Calculated properties

Ni2LiAg3H4 [Amm2] by PET-OMat-S (machine-learned potential) (remark: without LO-TO splitting) => highest Γ-point phonon frequency 1592 cm⁻¹
Pb3Si3P8 [P-6] by PET-OMat-S (machine-learned potential) (remark: without LO-TO splitting) => highest Γ-point phonon frequency 465 cm⁻¹